Formula & Space group & Functional & Remark & Formation energy [eV per atom] \\
\hline
Zr2Ni2Si & Immm & HSE06 & doubtful: it includes the strain energy of another functional's geometry & -0.69 \\